Calculated properties

Within rev-vdW-DF2, rhombohedral Nb2CSe2 (R-3m, rhombohedral) (biaxial ε_∥ = +2%, (0001) plane) is found to have a calculated band-gap energy of 0.00 eV.
rutile stannic oxide (P4_2/mnm, tetragonal) was studied in HSE06 (remark: doubtful: two programs disagree under PBEsol), where its calculated band-gap energy equals 2.90 eV. In the lab, it shows a band gap of 3.6 eV (rutile, single crystal).
Within LMBJ, trigonal SrTaSbO6 (P312, trigonal) is found to have a calculated band-gap energy of 4.94 eV.
tetragonal Sc3PtAu2 (P4/mmm, tetragonal) was studied in LDA, where its calculated band-gap energy equals 0.00 eV.
tetragonal lithium metal (I4/mmm, tetragonal) was studied in WC, where its calculated band-gap energy equals 0.00 eV. In the lab, Li (bcc, Im-3m) shows a band gap of 0 eV (a metal, no gap).
Within evGW@r2SCAN, monoclinic SnTeS4 (P2/m, monoclinic) is found to have a calculated band-gap energy of 1.44 eV.
Ir5Ni3 (I-4m2) (-1.6% biaxial strain in the (001) plane) was studied in r2SCAN, where its calculated band-gap energy equals 0.00 eV.
hexagonal ScTaPt4Ga2 (P-6m2, hexagonal) (using the ScTaNi4Ga2 cell parameters) was studied in HSE06, where its calculated band-gap energy equals 0.00 eV.
Within rSCAN, trigonal TiCo2IrSi5 (P3m1, trigonal) (biaxial ε_∥ = -1%, (0001) plane) is found to have a calculated band-gap energy of 0.00 eV.
Within HSE06, trigonal Pb3S2Te (P-3m1, trigonal) (P-3m1 atomic arrangement with 33% mixed pairs) is found to have a calculated band-gap energy of 0.95 eV.
Within r2SCAN, monoclinic Ag2SiTe3 (Cm, monoclinic) is found to have a calculated band-gap energy of 0.00 eV.
monoclinic Ge6SnSi3C6 (Pm, monoclinic) (biaxial ε_∥ = +1%, (001) plane) was studied in HSE06, where its calculated band-gap energy equals 0.85 eV.
orthorhombic MoPdPt (Cmmm, orthorhombic) was studied in BEEF-vdW, where its calculated band-gap energy equals 0.00 eV.
HfB12 (Fm-3m) was studied in HSE06, where its calculated band-gap energy equals 0.00 eV.
Within r2SCAN, monoclinic WSnPt2S8 (C2/m, monoclinic) is found to have a calculated band-gap energy of 0.00 eV.
Within BEEF-vdW, tetragonal Ta3As2 (P4/m, tetragonal) (using the V3As2 cell parameters) is found to have a calculated band-gap energy of 0.00 eV.